Formula & Symmetry & Case & Theory & Remark & Result & experimental value \\
\hline
SnCdSi₂O₆ & C2/c, #15 & (001) plane strained biaxially by -1.2% & r2SCAN & - & hole eff. mass (directional harmonic avg.) 1.389 m_e; E_strained − E_unstrained 2.374 meV atom⁻¹; average in-plane stress (tensile positive) -2.248 GPa & - \\
Ga₂PAs & P3m1, #156 & (0001) plane strained biaxially by +3% & GLLB-SC & - & hole eff. mass (directional harmonic avg.) 0.191 m_e & - \\
KCsGe₂Br₆ & Pm, #6 & -3% [100] uniaxial strain, lateral dimensions fixed & PBEsol & doubtful & hole eff. mass (directional harmonic avg.) 1.723 m_e & - \\
WSe₂ & - & isolated sheet, ε_biax = +1% in plane & PBEsol & - & hole eff. mass (directional harmonic avg.) 0.431 m_e; E_strained − E_unstrained 2.816 meV atom⁻¹; average in-plane stress (tensile positive) 1.474 N/m & - \\
Sc3GaO6 & R3 & +3% biaxial strain in the (11-20) plane, other dimensions held & PBEsol & doubtful & hole eff. mass (directional harmonic avg.) 1.354 m_e & - \\
Ge₂S₃Se & - & isolated sheet & PBEsol & doubtful: the gap is so narrow that the bands may be inverted & hole eff. mass (directional harmonic avg.) 0.328 m_e & - \\
ZrPbO₃ & Amm2, #38 & -0.8% uniaxial strain parallel to [100] & r2SCAN & - & hole eff. mass (directional harmonic avg.) 0.612 m_e & - \\
zinc-blende ZnS & - & (001) plane strained biaxially by +1.6% & GLLB-SC & - & hole eff. mass (directional harmonic avg.) 0.411 m_e & unstrained ZnS (zincblende, F-43m): hole mass = 0.59 m_e (300 K) \\
TiHfCl₈ & P2, #3 & - & PBE+D3(BJ) & doubtful & hole eff. mass (directional harmonic avg.) 2.039 m_e & - \\
Ag₃TlSe₂ & C2/m, #12 & ε_biax = -2.4% in the (001) plane, all other strains zero & LAK & doubtful & hole eff. mass (directional harmonic avg.) 0.422 m_e & - \\
matlockite-type SrFBr & P4/nmm, #129 & -3% [110] uniaxial strain, lateral dimensions fixed & PBEsol & doubtful & hole eff. mass (directional harmonic avg.) 1.116 m_e & - \\
Hf₂SrBaO₆ & Imm2, #44 & shear strain of +3.38% between the [100] and [010] directions & r2SCAN & doubtful & hole eff. mass (directional harmonic avg.) 2.365 m_e & - \\
HfPb₃F₁₀ & Pmmm, #47 & - & BLYP & doubtful & hole eff. mass (directional harmonic avg.) 1.797 m_e & - \\
InRbS₂ & I4̄2d, #122 & under 1.5 GPa pressure & PBEsol & - & hole eff. mass (directional harmonic avg.) 0.665 m_e & - \\
Zn₆S₅Te & Cm, #8 & -2% uniaxial strain parallel to [100] & PBE & - & hole eff. mass (directional harmonic avg.) 0.322 m_e; E_strained − E_unstrained 2.517 meV atom⁻¹; uniaxial stress (+ tensile, − compressive) -1.645 GPa & - \\
Li₂N₂S₃O₃ & C2, #5 & +2% uniaxial strain parallel to [100] & LDA & doubtful & hole eff. mass (directional harmonic avg.) 1.817 m_e & - \\
Ge3Si3N8 & Pm & - & PBE+D3(BJ) & - & hole eff. mass (directional harmonic avg.) 1.273 m_e & - \\
SnGeSi₈C₁₀ & Pm, #6 & shear strain of +3.6% between the [001] and [010] directions & GFN1-xTB (tight binding) & - & hole eff. mass (directional harmonic avg.) 1.348 m_e; E_strained − E_unstrained 4.756 meV atom⁻¹; τ 3.660 GPa & - \\
MgGeC₂N₄ & C2/m, #12 & same cell size and shape as MgSnC₂N₄ & PBE & - & hole eff. mass (directional harmonic avg.) 0.435 m_e & - \\
MoW₃Te₈ & P6̄m2, #187 & - & vdW-DF-cx & doubtful & hole eff. mass (directional harmonic avg.) 0.508 m_e & - \\
Ga₃LuO₆ & Cm, #8 & - & r2SCAN & doubtful & hole eff. mass (directional harmonic avg.) 1.662 m_e & - \\
SnGeSiN₄ & Cm, #8 & - & PBEsol & - & hole eff. mass (directional harmonic avg.) 0.651 m_e & - \\
H₂ZnSO₅ & P1̄, #2 & - & r2SCAN & - & hole eff. mass (directional harmonic avg.) 1.762 m_e & - \\
Ge₂O₃ & P2₁/c, #14 & - & PBEsol & - & hole eff. mass (directional harmonic avg.) 2.013 m_e & - \\
WTiLi₂F₁₂ & R3̄m, #166 & (0001) plane strained biaxially by -1.5% & PBE+D3(BJ) & doubtful & hole eff. mass (directional harmonic avg.) 5.657 m_e & - \\
famatinite-type AlGa₃As₄ & - & +2% uniaxial strain parallel to [100] & PBEsol & - & hole eff. mass (directional harmonic avg.) 0.101 m_e; E_strained − E_unstrained 2.157 meV atom⁻¹; uniaxial stress (+ tensile, − compressive) 1.560 GPa & - \\
Cd₃MgS₄ & Pm, #6 & - & PBEsol & - & hole eff. mass (directional harmonic avg.) 0.427 m_e & - \\
Sc3Ti2N3O4 & I-4m2 & - & r2SCAN & - & hole eff. mass (directional harmonic avg.) 0.421 m_e & - \\
CrCuO₂ & C2/m, #12 & +2.4% uniaxial strain parallel to [001] & PBEsol & doubtful & hole eff. mass (directional harmonic avg.) 2.651 m_e & - \\
Co₂TiZrP₂ & P4̄m2, #115 & - & LDA & - & hole eff. mass (directional harmonic avg.) 1.091 m_e; Hill shear modulus 104.4 GPa; Young's modulus (Voigt–Reuss–Hill average) 267.3 GPa; single-crystal elastic constant C11 345.1 GPa; single-crystal elastic constant C12 132.9 GPa & - \\
MgHfO3 & P4mm & on the lattice of MgTiO3 & PBE+D3(BJ) & doubtful & hole eff. mass (directional harmonic avg.) 1.472 m_e & - \\
Zn₅S₃Se₂ & R3m, #160 & -2.4% uniaxial strain parallel to [11̄00] & LDA & - & hole eff. mass (directional harmonic avg.) 0.340 m_e; E_strained − E_unstrained 3.510 meV atom⁻¹; uniaxial stress (+ tensile, − compressive) -2.225 GPa & - \\